Q: What does LDA give for orthorhombic HfYB4 (Pmmm, no. 47) (remark: without LO-TO splitting)?
A: The highest-frequency Γ mode without LO–TO splitting is 820 cm⁻¹.

Q: What does PBEsol give for rhombohedral Hf2CSb (R-3m, no. 166)?
A: The cell volume per atom is 17 Å³/atom.

Q: What does PET-OMat-S (machine-learned potential) give for orthorhombic In4AlP4Bi (Imm2, no. 44)?
A: The cell volume per atom is 27 Å³/atom.

Task: estimate the HSE06 result for AuSnSb (F-43m).
Answer: softest optical mode frequency at q = 0 (negative if unstable) 80.07 cm⁻¹

Q: What does r2SCAN give for tetragonal TiAgGa (P4/nmm, no. 129)?
A: The cell volume per atom is 16 Å³/atom.

Task: estimate the r2SCAN result for cubic V2MoCr (F-43m, no. 216).
Answer: lattice constant a 5.965 Å, mass density 7.819 g cm⁻³, mean nearest-neighbour (NN) spacing 2.583 Å, shortest bond length from Cr to its first coordination sphere 2.583 Å and maximum distance from Cr to its first-shell neighbors 2.583 Å

Q: What does PBEsol+DMFT give for hexagonal TiGaAl (P-6m2, no. 187) (on the lattice of ScGaAl)?
A: The maximum PM-phase persistent d-shell moment is 0.304 Bohr magnetons, the largest instantaneous d-shell moment m_inst is 1.712 Bohr magnetons and the quasiparticle mass enhancement 1/Z is 1.285.

Q: What does WC give for orthorhombic Ti2NbPd (Cmmm, no. 65)?
A: The near-Fermi-level density of states (DOS, window half-width ≈ 0.4 eV) is 1.012 states/eV per atom.